Calculated properties

charge-compensated Sb-doped tetragonal ZrO2 (P42/nmc) with Sb on 12.5% of cation sites and vacancies on 3.12% of O sites (fully relaxed, single Zr28Sb4O62 SQS) was studied in r²SCAN+rVV10 (remark: the tetragonal cell is distorted, and is tetragonal only on average), where its mean Born charge of antimony equals 4.31 e, its mean Born charge of zirconium equals 5.45 e and its mean Born charge of oxygen equals -2.74 e.